According to r2SCAN, an O atom (bonded to 2 In and 1 Ga; 2.92 Å from the defect) at an O vacancy holding one H (charge -1; as H on metal; the missing O was bonded to 2 Ga and 1 Zn; nearest metals Zn at 1.5 Å, Ga at 1.7 Å, Ga at 2.1 Å, In at 3.3 Å and In at 3.8 Å) in a-InGaZnO4 (low density, 5.24 g/cc) (remark: such values missed their lab check; a learned potential made the glass; metals trap two of the electrons, and in HSE06 such forms are almost never as stable as charge +1) has a NQCC C_Q for ¹⁷O of 5.67 MHz and an asymmetry parameter η of the electric field gradient tensor of 0.45.